Formula, System, Theory, Remark, Result
InGaZnO4 in the amorphous state, "Ga atom (bonded to 4 O; 3.74 Å from the defect) at an O vacancy (charge +2; the missing O was bonded to 3 In and 1 Ga; nearest metals In at 2.2 Å, Ga at 2.2 Å, In at 2.4 Å, In at 2.9 Å and Zn at 3.5 Å)", r²SCAN, "not checked against measurements; a learned potential made the glass; without the cell's charged background, about 0.2 eV higher per unit of positive charge; with the core hole its sign may differ", Ga 1s XPS binding energy shift (initial-state approximation) referenced to the mean of all Ga sites in the defect-free film -0.02 eV; initial-state Ga 1s core-level shift (CLS) from the same atom's binding energy in the pristine structure 0.06 eV
the gas-phase ion-pair formation e⁻ + AlMe(OMe)2 → AlMe(OMe)⁺ + OCH3⁻ + e⁻, -, ωB97M-V//ωB97X-D3(BJ), not checked against measurements, thermochemical reaction threshold ΔE(0 K) 9.74 eV
Cu_n cluster (n = 3) on Si0.5Ge0.5(100)-(2×1) precovered with one H per dimerized surface atom, "lowest-energy structure found, unreacted with the surface", GGA-PBEsol, the same calculation in r2SCAN+rVV10 missed its lab check; rests on an intact structure that is metastable against reacting with the surface; the flat form isn't level, "energy per atom above the bulk-metal reference 1.27 eV; cohesive energy per atom of the adsorbed cluster, including its bonding to the surface, vs. free atoms (positive = bound) 2.81 eV"
CO/a-Al2O3 (7.2 F nm⁻²), "molecular adsorbate, areal density 0.90 nm⁻²", r2SCAN+rVV10, "one small patch, and a learned potential made the glass; the surface is metastable, as it has a lower form", "distortion energy of the surface on adsorption 0.16 eV; adsorbate preparation energy 0.00 eV; interaction energy (E_int) of the distorted fragments, adsorbate and surface -0.78 eV; nonlocal correlation contribution to the adsorption energy (dispersion) -0.09 eV; change in zero-point energy upon adsorption 0.06 eV; highest normal-mode wavenumber of the adsorbate in the harmonic approximation 2270 cm⁻¹"